SrFeP<sub>2</sub>O<sub>7</sub> in P2<sub>1</sub>/c, monoclinic by r2SCAN+U → C46 8.2 GPa
Mg2CoTa2O8 in C2/c by r2SCAN+U → C44 82.8 GPa, C55 62.0 GPa, C66 58.0 GPa, C15 17.5 GPa, C25 7.3 GPa, C35 27.1 GPa
TlCaP<sub>3</sub>O<sub>9</sub> in P-6c2, hexagonal by r²SCAN → C11 75.5 GPa, C12 34.7 GPa, C13 39.9 GPa, C33 76.9 GPa, C44 19.7 GPa
CrSb<sub>2</sub> (chromium diantimonide) in C2/c, monoclinic by r²SCAN → C11 114 GPa, C12 40.1 GPa, C13 39.8 GPa, C22 99.8 GPa, C23 34.3 GPa, C33 45.1 GPa
C20H28CoNa2O26 in P-1 by r2SCAN+U+rVV10 → C45 -4.7 GPa, C46 0.0 GPa, C56 0.5 GPa
Ba3RhGa3 in C2/m by r²SCAN → C11 29.5 GPa, C12 17.5 GPa, C13 20.9 GPa, C22 40.8 GPa, C23 26.0 GPa, C33 55.5 GPa
BaLaMnO4 in Pnma by r2SCAN+U → C44 65.9 GPa, C55 58.4 GPa, C66 55.6 GPa
BaAgCr<sub>2</sub>O<sub>8</sub> in P-1, triclinic by r²SCAN → C45 2.1 GPa, C46 2.9 GPa, C56 8.0 GPa